[r2SCAN] CrNi6Sn in #123: shear modulus = 86.7 GPa, Young's modulus = 226 GPa, Poisson ratio = 0.30, D_calc = 9.25 g/cm^3, bulk modulus = 191 GPa, universal elastic anisotropy index = 0.79
[r2SCAN] Nb5Te in #65: cell volume per atom = 18.5 Å³/atom
[r2SCAN] K2Mg3SiP4 in #21: energy above the convex hull = 29 meV atom⁻¹, cohesive energy Ec = 3.19 eV per atom, D_calc = 2.07 g/cm^3
[r2SCAN+rVV10] Tl4TeCl2 in #122: CBM effective mass = 0.34 m_e
[r2SCAN] LaIrCu4 in #65 (remark: metallic, and in good metals electrons carry most of the heat): K/μ = 2.44, longitudinal wave velocity = 4.52 km/s, transverse sound velocity = 2.33 km/s, mean sound speed = 2.61 km/s, Debye temperature (ΘD) = 311 K, glass limit of κ_lat = 0.82 W m-1 K-1
[r2SCAN] BaHf2CuAs4 in #63: imaginary part of the dielectric constant due to interband transitions at 0.5 eV = 20, imaginary part of the dielectric constant due to interband transitions at 0.75 eV = 14, imaginary part of the dielectric constant due to interband transitions at 1 eV = 14, imaginary part of the dielectric constant due to interband transitions at 1.25 eV = 11, imaginary part of the dielectric constant due to interband transitions at 1.5 eV = 12, imaginary part of the dielectric constant due to interband transitions at 2 eV = 16
[r2SCAN+rVV10] SrAg2Se2 in #164: K/μ = 3.00, longitudinal wave velocity = 3.59 km/s, transverse sound velocity = 1.72 km/s, mean sound speed = 1.94 km/s, Debye temperature (ΘD) = 199 K, glass limit of κ_lat = 0.47 W m-1 K-1
[r2SCAN+rVV10] Sr3Ce2UAs6 in #12: n(As 4s) per atom summed over filled states = 1.6, occupied As 4s band center relative to the Fermi level = -9.71 eV, n(As 4p) per atom summed over filled states = 4.1, occupied As 4p band center relative to the Fermi level = -1.67 eV
[r2SCAN shifted to the HSE06 gap] Sr2La2MgTi3O12 in P1: direct absorption onset at α = 1 μm⁻¹ = 4.21 eV, theoretical absorption onset energy minus bandgap = 0.55 eV, direct absorption onset at α = 10 μm⁻¹ = 4.57 eV, direct-transition absorption coefficient α(589 nm) = 0.00 per μm, η_max of an ideal 0.5 μm thick solar cell (direct transitions only) = 0.1 %
[r2SCAN] SmHS in #187: Vzz(H) = -0.53 ×10²¹ V/m², ηQ(H) = 0.00, magnitude of CQ(H) = 0.036 MHz, highest ν_NQR(H) = 0.027 MHz, Vzz(S) = 1.36 ×10²¹ V/m², ηQ(S) = 0.00
[r2SCAN] HfCo2Ni in #123: D(EF) = 0.54 per eV per atom
[r2SCAN] TiTaCr in Imma: first-neighbor distance r(Cr–Cr) = 2.50 Å, NN Ta–Cr separation = 2.57 Å, NN Ti–Cr separation = 2.93 Å
[r2SCAN shifted to the HSE06 gap] YAl2B28 in #1: RI at 589 nm (vibration direction 40° from a) = 2.96, n(589 nm) at 24° from c = 3.15, index of refraction at 589 nm along a principal axis tilted 12° from b = 3.45
[r2SCAN] NiAuIn in #74: stiffness coefficient c44 = 74.4 GPa, stiffness coefficient c55 = 45.8 GPa, stiffness coefficient c66 = 60.3 GPa
[r2SCAN] NbCo3In2 in P4/mmm: cell volume per atom = 15.1 Å³/atom
[r2SCAN+rVV10 shifted to the HSE06 gap] C5H7N11O6 in P-1: index of refraction at 589 nm along a principal axis tilted 43° from b = 1.67, RI at 589 nm (vibration direction 20° from a) = 1.84, n(589 nm) at 34° from c = 2.00
[r2SCAN+U shifted to the HSE06 gap] FeV3(PO4)6 in #146: theoretical absorption onset energy minus bandgap = 0.03 eV, direct absorption onset at α = 10 μm⁻¹ = 2.72 eV, direct-transition absorption coefficient α(589 nm) = 0.00 per μm, η_max of an ideal 0.5 μm thick solar cell (direct transitions only) = 12.1 %
[r2SCAN+U] Tl4Ni7(PO4)6 in #8: net spin moment = 0.00 μB/atom
[r2SCAN] CaLaCuSeS2 in #63: stiffness coefficient c44 = 6.2 GPa, stiffness coefficient c55 = 29.1 GPa, stiffness coefficient c66 = 27.6 GPa
[r2SCAN] AgPuO3 in Pnma: volume magnetization μ0M = 0.50 T
[r2SCAN+rVV10] K5Eu3Cl12 in #189: enthalpy of formation = -2.54 eV per atom
[HSE06] C5H4O2S3 in #14: theoretical smallest valence-to-conduction band separation at the same k-point = 2.57 eV, theoretical fundamental gap including spin–orbit effects = 2.57 eV
[r2SCAN+rVV10] La4Bi2PTe in P2/m: Vzz(P) = -0.51 ×10²¹ V/m², ηQ(P) = 0.23, Vzz(Te) = -3.03 ×10²¹ V/m², ηQ(Te) = 0.03
[r2SCAN with spin–orbit coupling] Ba2SrTi3O9 in #35: valence-band spin-splitting energy = 0.00 meV, conduction-band spin splitting Δc = 0.00 meV